{"formula": "Zr4GaGeC2", "sg": "P-6m2", "xc": "PBEsol", "density of states within about 0.2 eV of the Fermi energy [states/eV per atom]": 0.336, "Voigt–Reuss–Hill shear modulus [GPa]": 95.69, "Young's modulus (Voigt–Reuss–Hill average) [GPa]": 235.7, "C11 [GPa]": 275.2, "C12 [GPa]": 82.47, "C13 [GPa]": 87.57}
{"formula": "HfNiGe2", "sg": "P4/nmm", "xc": "PBEsol", "density of states within about 0.2 eV of the Fermi energy [states/eV per atom]": 0.585, "Voigt–Reuss–Hill shear modulus [GPa]": 75.96, "Young's modulus (Voigt–Reuss–Hill average) [GPa]": 192.7, "C11 [GPa]": 220.5, "C12 [GPa]": 86.80, "C13 [GPa]": 107.7}